Q: What does RPBE on r2SCAN geometries give for an Au atom occupying an W site in amorphous W39Si23N38 (mean of the per-site values) (remark: not checked against measurements; a learned potential made the glass; sites were chosen for an easy hop of the host's atom)?
A: The barrier to hop into a neighbouring W vacancy is 1.37 eV.

Task: estimate the PBEsol on r2SCAN geometries result for an In atom occupying an W site in amorphous WSi2 (mean of the per-site values) (remark: not checked against measurements; a learned potential made the glass; sites were chosen for an easy hop of the host's atom).
Answer: barrier to hop into a neighbouring W vacancy 0.81 eV